Calculated properties

Within PBE0-D3(BJ)//ωB97X-D3(BJ), the gas-phase dissociative electron attachment e⁻ + ZrCl3(dmp) → ZrCl2(dmp) + Cl⁻ (dmp: 3-dimethylaminopropyl) (remark: not checked against measurements) is found to have a thermochemical reaction threshold ΔE(0 K) of 1.32 eV.

An ordered alloy with Ti substituting for 1 of 16 Ge atoms in Ge (Fd$\bar{3}$m) (neutral Ge15Ti cell of symmetry F-43m, in tension along [111], other stresses relaxed) was studied in r²SCAN, where its true axial stress σ$_t$ under 15% tensile strain equals 12.4 GPa, its true axial stress σ$_t$ under 17.5% tensile strain equals 12.9 GPa, its true axial stress σ$_t$ under 18.6% tensile strain equals 12.9 GPa and its true axial stress σ$_t$ under 20% tensile strain equals 12.9 GPa.

Within RPBE//rev-vdW-DF2, CH$_3$CNHCH$_3$(ads) → CH$_3$CNHCH$_2$(ads) + H(ads) on the Ru(10$\bar{1}$5) surface (remark: not checked against measurements) is found to have a reaction energy E$_{rxn}$, non-interacting separate adsorbates of -0.02 eV.

Ga-doped antipolar orthorhombic Pbca Hf$_{0.5}$Zr$_{0.5}$O$_2$ with 6.25% Ga on the cation sites and 1.56% charge-compensating O vacancies on the O sites (clamped to the polar phase's (001) plane at -1% biaxial strain, in its own lowest orientation, one quasi-random Hf15Zr15Ga2O63 cell) was studied in r²SCAN+rVV10, where its mean Bader charge on Ga atoms equals 2.01 e, its mean Bader charge on Hf atoms equals 2.73 e, its mean Bader charge on Zr atoms equals 2.68 e and its mean Bader charge on O atoms equals -1.35 e.